{"compound": "Nb3WC2", "space_group": "No. 8", "method": "DFT (PBE)", "density of states within about 0.2 eV of the Fermi energy [states/eV per atom]": 0.392}
{"compound": "Mg2TiGeO6", "space_group": "No. 146", "system": "-2% biaxial strain in the (0001) plane", "method": "rigid-ion Morse (force field)", "volume [Å³/atom]": 10.0}
{"compound": "MgMnGeO5", "space_group": "C2/c", "method": "PBE+U", "enthalpy of formation [eV/atom]": -2.19}
{"compound": "ordered Ga0.2Al0.8P", "space_group": "No. 44", "system": "+1% uniaxial strain along [010]", "method": "LAK", "hole effective mass (harmonic mean over directions) [m₀]": 0.362}
{"compound": "TiNbMo2", "space_group": "No. 44", "system": "-1.6% uniaxial strain along [100]", "method": "DFT (PBE)", "density of states within about 0.2 eV of the Fermi energy [states/eV per atom]": 0.847, "mean magnitude of the group velocity on the Fermi surface [10⁵ m/s]": 4.364, "energy difference ΔE with respect to the unstrained lattice [meV/atom]": 2.951, "uniaxial stress (tension positive) [GPa]": -4.012}
{"compound": "TiTaWVC2", "space_group": "No. 6", "system": "+0.75% uniaxial strain along [100]", "method": "MACE-MPA-0 (machine-learned potential)", "volume [Å³/atom]": 12.7}
{"compound": "L12 Pt3In", "space_group": "No. 221", "method": "r2SCAN meta-GGA", "density of states within about 0.2 eV of the Fermi energy [states/eV per atom]": 0.711, "mean magnitude of the group velocity on the Fermi surface [10⁵ m/s]": 4.199, "Hill shear modulus [GPa]": 70.59, "Young's modulus (Voigt–Reuss–Hill average) [GPa]": 191.3, "second-order elastic constant C11 [GPa]": 286.2, "second-order elastic constant C12 [GPa]": 186.1}
{"compound": "Ru7Ir3", "space_group": "No. 187", "method": "DFT (PBE)", "density of states within about 0.2 eV of the Fermi energy [states/eV per atom]": 0.846}
{"compound": "MgGePb2N4", "space_group": "No. 42", "method": "PET-OMat-S (machine-learned potential)", "ΔE vs. I-4 order [meV/atom]": 46.05}
{"compound": "Co3NiSi4", "space_group": "No. 146", "method": "WC", "density of states within about 0.2 eV of the Fermi energy [states/eV per atom]": 0.400}
{"compound": "Hf2ZrMoN4", "space_group": "No. 156", "system": "+2% biaxial strain in the (0001) plane", "method": "DFT (PBEsol)", "volume [Å³/atom]": 11.7}
{"compound": "PbZrTa2Se8", "space_group": "Cm", "method": "DFT (PBEsol)", "theoretical density [g/cm^3]": 6.407, "mean NN distance [Å]": 2.500, "a-axis length [Å]": 19.07, "lattice parameter b [Å]": 4.947, "unit-cell parameter c [Å]": 7.281, "β (conventional cell) [°]": 102.8}
{"compound": "ordered Nb0.75Ta0.25O2", "space_group": "No. 21", "system": "-1% biaxial strain in the (100) plane", "method": "r2SCAN meta-GGA", "a-axis length [Å]": 5.734, "lattice parameter b [Å]": 8.744, "unit-cell parameter c [Å]": 5.653, "theoretical density [g/cm^3]": 6.886, "mean NN distance [Å]": 1.987, "distance from niobium to the closest atom in its first coordination shell [Å]": 1.952}
{"compound": "Cd3Hg3SeTe5", "space_group": "No. 8", "system": "-1% uniaxial strain along [100]", "method": "DFT (PBEsol)", "distance from cadmium to the furthest atom in its first coordination sphere [Å]": 2.819, "average Poisson strain [%]": 0.355}
{"compound": "ordered Ga0.75Al0.25P", "space_group": "No. 156", "system": "on the lattice of Ga3AlAs4", "method": "DFT (PBEsol)", "hole effective mass (harmonic mean over directions) [m₀]": 0.206}
{"compound": "HfSn2GeO8", "space_group": "Cmm2", "method": "r2SCAN meta-GGA", "me* [m₀]": 0.31}
{"compound": "ZrPbSi2O8", "space_group": "No. 44", "system": "at 5 GPa", "method": "revPBE", "hole effective mass (harmonic mean over directions) [m₀]": 1.728}
{"compound": "Pd2CuBi", "space_group": "No. 187", "method": "PW91", "volume [Å³/atom]": 20.1}
{"compound": "rutile TiO2", "system": "-3% biaxial strain in the (001) plane", "method": "PW91", "calculated minimum direct band gap [eV]": 1.857, "experimental value": "unstrained TiO2 (rutile, P42/mnm): smallest direct gap 3.2 eV"}
{"compound": "Ti2CN", "space_group": "No. 25", "system": "+1.6% uniaxial strain along [010]", "method": "DFT (PBE)", "volume [Å³/atom]": 10.5}
{"compound": "K2MnF4", "space_group": "No. 139", "method": "r²SCAN+rVV10", "me* [m₀]": 0.54}
{"compound": "rock-salt GaP", "space_group": "Fm-3m", "method": "DFT-LDA", "density of states within about 0.2 eV of the Fermi energy [states/eV per atom]": 0.559, "mean magnitude of the group velocity on the Fermi surface [10⁵ m/s]": 8.277}
{"compound": "Rb2WHgF6", "space_group": "No. 225", "method": "PW91", "remark": "doubtful: it includes the strain energy of another functional's geometry", "enthalpy of formation [eV/atom]": -2.22}
{"compound": "ordered CdS0.5Se0.5", "space_group": "No. 156", "system": "-1.5% biaxial strain in the (0001) plane", "method": "DFT (PBEsol)", "volume [Å³/atom]": 25.8}